formula; case; method; remark; result
HCl attack on Ge(OH)₃-OH in water with cleavage of the Ge-O bond; associative route in 1 M pre-associated etchant with 3 extra explicit solvent waters; ωB97M-V/C-PCM//B3LYP-D4; this method missed its lab check; "Δ‡G at 25 °C (greatest increase from the reactants or any preceding local minimum) 20.2 kJ/mol; log10 of the pseudo-first-order Eyring rate constant per bond in s⁻¹ at 25 °C and 1 mol/L preassociated etchant 9.3"
GeH(GeH₃)(SiH₃)-SiH₃ + H₂O₂ reaction in water (Ge–Si bond oxidation, cluster model of SiGe); stepwise oxidative pathway, 1 M etchant, 3 added explicit waters; PBE0-D3(BJ)/SMD//B3LYP-D4; "this method missed its lab check; ωB97M-V's barriers for Ge and SiGe are far above those from measured etch rates"; "Δ‡G at 25 °C (greatest increase from the reactants or any preceding local minimum) 124.6 kJ/mol; decadic logarithm of the Eyring–Polanyi rate per bond in s⁻¹ at 25 °C with etchant at 1 mol dm⁻³ -9.0"
aqueous cleavage of the Si-O bond of Si(C2H5)(OH)2-OSiH3 (a cluster model of a low-k film or a silane's monolayer) by OH⁻; associative pathway, 3 additional explicit waters, etchant concentration 1 mol/L; ωB97M-V/SMD//B3LYP-D4; this method missed its lab check; "Δ‡G at 25 °C (greatest increase from the reactants or any preceding local minimum) 66.3 kJ/mol; decadic logarithm of the Eyring–Polanyi rate per bond in s⁻¹ at 25 °C with etchant at 1 mol dm⁻³ 1.2; dilute-limit log k at 25 °C (k = second-order Eyring rate constant per bond in M⁻¹ s⁻¹) 3.8"
wet-etch step in which HF in water breaks the Si-C bond of the SiC or SiCO model cluster Si(CH₂SiH₃)F₂-CH₂SiH₃; associative pathway, 3 additional explicit waters, etchant concentration 1 mol/L; ωB97M-V/SMD//B3LYP-D4; this method missed its lab check; "Δ‡G at 25 °C (greatest increase from the reactants or any preceding local minimum) 156.7 kJ/mol; decadic logarithm of the Eyring–Polanyi rate per bond in s⁻¹ at 25 °C with etchant at 1 mol dm⁻³ -14.7; dilute-limit log k at 25 °C (k = second-order Eyring rate constant per bond in M⁻¹ s⁻¹) -14.7"